{"compound": "SiO₂/4H-SiC (polar faces)", "system": "C atom (bonded to 3 Si at 1.86 to 1.95 Å and 1 P at 1.89 Å; bonded to the added P; 1.4 Å into the 4H-SiC from the interface at the Si face (0001) of 4H-SiC) at a Si dangling bond (backed by three C) with P in place of the Si (charge 0; 0.6 Å into the 4H-SiC from the interface at the Si face (0001) of 4H-SiC) in a stack", "method": "DFT-HSE06", "remark": "one small model of the interface", "intrinsic-atomic-orbital (IAO) charge of C (ground state) [e]": -0.95}